Simulation summary

When PbZrO3 (space group Amm2) (+1.5% shear strain between [100] and [010]) is calculated with QSGW, the computed bandgap energy is 4.37 eV.
We ran r²SCAN+D3(BJ)-ATM on C10H12Sb2O4 (space group P-1) and found that its computed bandgap energy is 3.62 eV.
When Ba4Cu2Au (space group P1) (P1 order) is calculated with optB88-vdW, the computed bandgap energy is 0.00 eV.
We ran BEEF-vdW on In3Ga4SbAs6 (space group Cm) and found that its computed bandgap energy is 0.00 eV.
We ran DD-r²SCANH on CH3F2NOS (space group P-1) (at 1 GPa) and found that its computed bandgap energy is 9.56 eV.
When IrSeBr (space group Pmmn) (at 1 GPa) is calculated with HSE06+D3(BJ), the computed bandgap energy is 0.70 eV.
When InGa3Al4As8 (space group C2) (at 3 GPa) is calculated with DFT-HSE06, the computed bandgap energy is 1.78 eV.
When Pb3Sn2HgTe6 (space group C2/m) is calculated with HSE12, the computed bandgap energy is 0.00 eV.
When Au5Ag (space group P-62m) is calculated with DFT-PBEsol, the computed bandgap energy is 0.00 eV.
When LaRuAl (space group C2/m) is calculated with DFT-HSE06, the computed bandgap energy is 0.00 eV.
In the lab, unstrained NpSn3 (Pm-3m) shows a band gap of 0 eV (a metal, no gap). When NpSn3 (space group Pm-3m) (+4.5% biaxial strain in the (001) plane, other dimensions held) is calculated with DFT-r2SCAN, the computed bandgap energy is 0.00 eV.
When Mg2GdAg (space group I4/mmm) is calculated with HSEsol, the computed bandgap energy is 0.00 eV.
When unstrained VO2 (monoclinic M) is measured, the band gap is 0.7 eV (approximate, insulating low-temperature phase). We ran OFR2 on VO2(R) (+2.4% uniaxial strain along [110], other dimensions held) and found that its computed bandgap energy is 0.00 eV.
When Ba2UZnO6 (space group Fm-3m) (+4.5% biaxial strain in the (001) plane, other dimensions held) is calculated with HISS, the computed bandgap energy is 4.47 eV.
We ran DFT-HSE06 on Cr4C3O (space group Cmmm) and found that its computed bandgap energy is 0.00 eV.
When CdCO3 (space group R-3c) (on the lattice of ZnCO3) is calculated with PBE0@PBE, the computed bandgap energy is 6.39 eV.
When Nb5Pb (space group Cmmm) (-0.5% biaxial strain in the (010) plane) is calculated with DFT-HSE06, the computed bandgap energy is 0.00 eV.
When CaY2Au2AgIn3 (space group Ima2) is calculated with DFT-HSE06, the computed bandgap energy is 0.00 eV.
As measured, unstrained Al (Fm-3m) has a band gap of 0 eV (a metal, no gap). When dhcp Al (+1.5% biaxial strain in the (0001) plane) is calculated with DFT (LDA), the computed bandgap energy is 0.00 eV.
Experiment gives ZnSe (F-43m) a band gap of 2.82 eV (zincblende, 0 K). When ZnSe (started as R3m) is calculated with r²SCAN-L, the computed bandgap energy is 1.60 eV.
When Pb7Bi2 (space group P-31m) (-2.4% biaxial strain in the (0001) plane) is calculated with optB88-vdW, the computed bandgap energy is 0.00 eV.
We ran rVV10 on C8H10N14O4 (space group P-1) (-1% biaxial strain in the (001) plane) and found that its computed bandgap energy is 1.75 eV.
We ran HISS on Ti4RuNiAl6 (space group Imm2) and found that its computed bandgap energy is 0.00 eV.
We ran rev-vdW-DF2 on B20 CrGe (space group P2_13) (-1.5% uniaxial strain along [111]) and found that its computed bandgap energy is 0.00 eV.